crystal, space group, system, experiment, theory, remark, computed band gap [eV]
corundum-type Ga₂O₃, -, at a pressure of 6 GPa, "Ga2O3 (α, corundum, R-3c) at ambient pressure: band gap 5.1 eV", DFT (PBE), -, 3.09
InSe, -, freestanding sheet, -, PBE+D4, -, 1.64
monoclinic ordered Zr₀.₅Ti₀.₅H, Pm, +1.5% (001) biaxial strain, -, DFT (PBEsol), -, 0.00
monoclinic ordered Ga₀.₅Al₀.₅P₀.₇₅As₀.₂₅, Pm, [100] axis strained uniaxially by +3.6%, -, DFT (PBEsol), -, 0.97
1T-HfS₂, P3̄m1, +1% (0001) biaxial strain, unstrained HfS2 (P-3m1): band gap 1.96 eV (indirect), GW (G0W0 from PBE), -, 1.94
hexagonal ClSbW, P6̄m2, at a pressure of 1 GPa, -, DFT (PBEsol), -, 0.00
orthorhombic ordered Si₀.₁₂₅Ge₀.₈₇₅, Pmm2, "+2% biaxial strain parallel to (100), zero out-of-plane strain", -, GFN1-xTB (tight binding), -, 0.00
rock-salt SSr, -, "+3.6% biaxial strain parallel to (110), zero out-of-plane strain", unstrained SSr (Fm-3m): band gap 4.1 eV (298 K), PBE+D3, -, 2.90
rock-salt NSc, -, -, band gap 0.9 eV, RPBE+SOC, doubtful: so small a gap may close between the k-points, 0.06
Al2TaNbO8, Cm, +0.75% biaxial strain in the (001) plane, -, DFT-LDA, -, 3.56
tetragonal O₆PbSrTi₂, P4mm, fixed BaSrTi₂O₆ cell, Pb0.5Sr0.5TiO3 (alloy): optical gap 3.55 eV (film), HSE06 hybrid DFT, -, 3.29
trigonal C₆GeSi₅, P3m1, -, -, SCAN, -, 2.03
TiCo2Al, P4/mmm, -1.5% uniaxial strain along [001], -, RPBE, -, 0.00
trigonal Ge₁₁Si, P3m1, [112̄0] axis strained uniaxially by +1.5%, -, DFT-LDA, -, 0.00
ordered Cd₀.₅Zn₀.₅F₂, -, "freestanding sheet, +3.6% uniaxial strain along the shortest lattice vector", -, HSE06@PBE, -, 6.24
orthorhombic Hf₂O₆SnSr, Amm2, -, -, HSE06@PBE, -, 4.50
tetragonal AlAs₂In₂P, I4̄m2, -, -, PBE0, -, 1.74
rock-salt ZnTe, Fm-3m, -, ZnTe (phase not stated): band gap 2.38 eV (77 K), HSE06 hybrid DFT, -, 0.00
tetragonal AlIn₂O₆Sc, P4/mmm, fixed La₂ScAlO₆ cell, -, revTPSS, -, 0.00
CsPbClI2, Pmmm, -, -, DFT (PBE), -, 2.40
orthorhombic FeMnPd₃Pt₃, Amm2, -, -, r2SCAN meta-GGA, -, 0.00
rock-salt CaS, Fm3̄m, [001] axis strained uniaxially by +1%, "unstrained CaS (NaCl structure, Fm-3m): band gap 4.43 eV (2 K, indirect, X-Gamma)", B3LYP, -, 3.95
trigonal AlAsGa₂P₂, P3m1, -, -, DFT (PBE), -, 1.24
B1 BaS, -, [001] axis strained uniaxially by -2%, unstrained BaS (Fm-3m): band gap 3.78 eV, DFT (PBE), -, 2.07
monoclinic ordered InTe₀.₅Se₀.₅, Cm, +1.12% [001]/[010] shear strain, -, PBE0@PBE, -, 1.44
Ca2HfZrO6, Fm-3m, on the lattice of Pb2HfZrO6, -, AM05, -, 3.38
ZrOS, P-4m2, at 15 GPa, -, PBE0@PBE, -, 4.11
tetragonal BiGeSbTe₄, I4̄m2, -, "BiGeSbTe4 (trigonal, R-3m): band gap 0.2 eV", HSE03, "doubtful: the step to a band edge, which was taken from another method's bands, may not hold here", 0.22
orthorhombic ordered SnS₀.₅Se₀.₅, Amm2, -, -, DFT-LDA, -, 0.31
In2AlSb3, Imm2, -, -, DFT (PBE), -, 0.00
orthorhombic ordered Ba₀.₅Sr₀.₅Zr₀.₅Ti₀.₅O₃, Pmm2, [001] axis strained uniaxially by -2.4%, -, DFT (PBEsol), -, 2.24
orthorhombic ordered In₀.₅Al₀.₅Sb₀.₅As₀.₅, Pmm2, -, -, r2SCAN meta-GGA, -, 0.42